DFT results

When Mg2ZnS2Se (I4mm) is calculated with DFT (PBEsol) (remark: doubtful), the harmonic average of the effective mass of holes over crystal directions is 0.548 m_0.